Calculated properties

H in the Σ = 5 (310) symmetric tilt boundary of fcc Ir, tilt axis [001], interstitial, 1.07 solute atoms per nm²; r2SCAN; shortest H-Ir distance 1.73 Å; Bader charge of the H solute -0.06 e; expansion normal to the boundary, relative to the clean one 0.03 Å
IrAl (Pm-3m, No. 221), interstitial hydrogen atom (H_{i}), most stable site, H next to 2 Ir and 4 Al; r2SCAN (remark: the real crystal is probably full of vacancies, unlike this ideal one); shortest H-Ir distance 1.69 Å; shortest H-Al distance 2.12 Å; distance of H from the nearest ideal Ir site 1.50 Å